First-principles data

compound & method & remark & result \\
\hline
Bi₂OS₂ (001) covered by AlInAs₂ (100) [zincblende (110)] & r²SCAN+rVV10 & - & interface separation energy 0.52 J m⁻²; d_min (film–substrate) 2.43 angstrom; interfacial dipole shift 0.48 eV \\
PtS2 on HfS2 & r²SCAN+rVV10 & - & areal binding energy 14.45 meV Å⁻²; vertical distance between the layers 3.299 angstrom; dipole-induced potential step at the interface -0.014 eV \\
crystalline AlOs gate on amorphous HfO₂, with 7 O/nm² at the interface & r²SCAN with HSE06 band edges & a learned potential made the glass; doubtful & Schottky barrier height for holes 3.624 eV \\
Cr (110)–NaTaO₃ (001) interface & r²SCAN+rVV10 & this method failed a lab check: a work of adhesion's change between two substrates & work of interfacial separation per unit area 1.88 J m⁻²; work of adhesion (capped at twice the metal surface energy) 1.88 J m⁻²; contact angle 114 ° \\
NiAs–AlGaN₂ (101̄0) interface & DFT (r2SCAN) & - & interface energy per unit area 1.86 J m⁻² \\
Fm-3m MgS(100) on I4mm BaSrTi2O6(110) [perovskite (100)] & r²SCAN+rVV10 & - & interface separation energy 0.65 J m⁻²; d_min (film–substrate) 2.17 angstrom; interfacial dipole shift 0.32 eV \\
I4/mcm CoSn2(101) on R-3 ZnPtF6(01-12) & r²SCAN+rVV10 with HSE06 band edges & this method failed a lab check: a barrier's change between two metals on one substrate & Schottky barrier height for electrons 0.68 eV; Schottky barrier height for holes 3.58 eV \\
R3c LiNbO3(11-20) on Fm-3m Ni(100) & r²SCAN+rVV10 & this method missed its lab check & total (electronic + ionic) dielectric constant of the film's bulk phase along the interface normal 39.0; optical permittivity ε_opt of the film material (bulk crystal, along the film normal) 5.04 \\
VSiTe₃ bilayer & r²SCAN+rVV10 & - & normal stiffness per unit area 45.8 GPa/nm; interfacial shear stiffness 15.3 GPa/nm; interlayer gap between outermost atomic planes 3.415 angstrom \\
1L-WS₂/amorphous Al₀.₅Ga₀.₅O₀.₉₁N₀.₃₉ interface & dielectric-dependent PBE0 & a learned potential made the glass; this method failed its lab check & calculated electronic band gap of the insulating layer 4.278 eV \\
Sn (100)–SrF₂ (111) interface & r²SCAN+rVV10 with HSE06 band edges & - & Schottky barrier height for electrons 3.62 eV \\
SrTiO₃ (100) covered by PtSb (101̄0) & r²SCAN+rVV10 & this method failed a lab check: work of separation & interface separation energy 0.48 J m⁻² \\
TiN (001)–TiSi-ended Ti₅Si₃ (101̄1) interface & r²SCAN+rVV10 & - & work of interfacial separation per unit area 1.85 J m⁻²; work of adhesion (capped at twice the metal surface energy) 1.85 J m⁻²; contact angle 88 °; interface distance d_int 1.93 angstrom \\
Mn3W on amorphous SiO2 & DFT (r2SCAN) & a learned potential made the glass & EWF 3.991 eV; work function of the separated electrode 4.354 eV; unrelaxed Wad 1.398 J m⁻² \\
hexagonal CdSe (101̄0) covered by Co₂B (110) & r²SCAN+rVV10 & this method failed a lab check: work of separation & interface separation energy 1.99 J m⁻² \\
MnSb (101̄0) covered by LaNi₂ (110) & r²SCAN+rVV10 & - & interface separation energy 2.34 J m⁻²; d_min (film–substrate) 2.49 angstrom; CPD -1.83 eV \\
amorphous Sn0.9Mg0.1O1.9 on GaN & dielectric-dependent PBE0 & a learned potential made the glass & calculated electronic band gap of the insulating layer 3.169 eV \\
1L-PtSe₂ on an As (011̄2) electrode & r²SCAN+rVV10 with HSE06 band edges & this method failed a lab check: a barrier's change between two contacts, against spectra & Schottky barrier height for electrons 0.537 eV; Schottky barrier height for holes 1.204 eV \\
Cmcm ZrSi2(021) on Pnma ThS2(001) & r²SCAN+rVV10 with HSE06 band edges & this method failed a lab check: a barrier's change between two metals on one substrate & Schottky barrier height for electrons 0.06 eV; Schottky barrier height for holes 1.58 eV \\
Pt₃Sn (111)–Li₂O (111) interface & r²SCAN+rVV10 with HSE06 band edges & - & Schottky barrier height for electrons 5.12 eV \\
I4/mcm CoSn2(101) on P4/mmm BaNb4O6(001) & r²SCAN+rVV10 & - & interface separation energy 0.91 J m⁻²; d_min (film–substrate) 2.32 angstrom; CPD 1.30 eV \\
GaP (110) covered by YFeO₃ (100) & r²SCAN+rVV10 & - & interface separation energy 1.41 J m⁻²; d_min (film–substrate) 1.96 angstrom; interfacial dipole shift -1.26 eV \\
CdAs₂O₆ (101̄0) covered by HgCdTe₂ (100) [zincblende (110)] & r²SCAN+rVV10 & - & interface separation energy 0.47 J m⁻²; d_min (film–substrate) 2.04 angstrom; interfacial dipole shift -1.77 eV \\
film of CsF (110) on La₂Hf₂O₇ (110) & r²SCAN+rVV10 with HSE06 band edges & - & valence band offset Ev(film) − Ev(substrate) -1.49 eV; conduction band offset Ec(film) − Ec(substrate) -0.05 eV \\
film of AlInAs₂ (100) [zincblende (110)] on CdGeAs₂ (110) & r²SCAN+rVV10 & not checked against measurements & valence band offset Ev(film) − Ev(substrate) -0.21 eV; conduction band offset Ec(film) − Ec(substrate) 0.80 eV \\
InGaO₃ (0001) covered by ZrSiO₄ (100) & r²SCAN+rVV10 & - & interface separation energy 1.08 J m⁻²; d_min (film–substrate) 2.10 angstrom; interfacial dipole shift 1.40 eV \\
1L-α-In₂Se₃ (tetrahedral In down) on a Sc (101̄0) electrode & r²SCAN+rVV10 with HSE06 band edges & the sheet didn't stay whole; this method failed a lab check: a barrier's change between two contacts, against spectra & Schottky barrier height for electrons 0.398 eV; Schottky barrier height for holes 1.139 eV \\
Ir (111)–C54-type TiSi₂ (111) interface & r²SCAN+rVV10 & this method failed its lab check & work of interfacial separation per unit area 4.29 J m⁻²; work of adhesion (capped at twice the metal surface energy) 4.29 J m⁻²; contact angle 62 ° \\
Pnma ZrPtGe(100) on F-43m ZnSe(100) & r²SCAN+rVV10 & this method failed a lab check: work of separation & interface separation energy 2.22 J m⁻² \\
TiN (001)–Zr-ended CaZrO₃ (010) interface & r²SCAN+rVV10 & this method failed a lab check: a work of adhesion's change between two substrates & work of interfacial separation per unit area 2.06 J m⁻²; work of adhesion (capped at twice the metal surface energy) 2.06 J m⁻² \\
crystalline Ag3Au on amorphous HfO2 & DFT (r2SCAN) & a learned potential made the glass & work function of the separated electrode 4.641 eV; unrelaxed Wad 0.521 J m⁻² \\
AlInP₂ (100) [zincblende (110)] covered by SiGe (110) & r²SCAN+rVV10 & - & interface separation work (W_sep) 2.46 J m⁻²; closest approach of atoms across the junction 2.29 angstrom; potential step due to the interface dipole 0.30 eV \\